A surface F atom (bonded to Hf; 0.5 Å below the adsorbate-free surface's top heavy atom) beside intact adsorbed WF6 on fluorinated m-HfO₂(1̄11) slab with 18.3 F atoms per nm² of surface (surface concentration Γ = 0.76 nm⁻²) was studied in r2SCAN ΔSCF on r2SCAN+rVV10 geometries (remark: its lab check passed, but had no case like this; the surface is metastable, as it has a lower form; a bond of the surface opens), where its EB(F 1s) (adsorbate-free surface E_vac = 0, calibrated to one experimental line) equals 691.20 eV.
An F atom (bonded to Ti of the surface; F-surface Ti 1.75 Å) of reacted XeF2 (split into Xe (with no bond to the surface) and 2 × F (on Ti)) on clean anatase TiO₂(101) surface (surface concentration Γ = 0.86 nm⁻²) was studied in HSE06 ΔSCF on r2SCAN+rVV10 geometries (remark: its lab check passed, but had no case like this; other products may be lower), where its EB(F 1s) (adsorbate-free surface E_vac = 0, calibrated to one experimental line) equals 689.72 eV.